Computed values

Crystal & Space group & Method & ΔE_mix vs. Cm Ga₂AlSb₃ and Cm In₂AlSb₃ [meV/atom] \\
\hline
AlGaInSb₃ & #8 & r2SCANh+SOC & 5.282 \\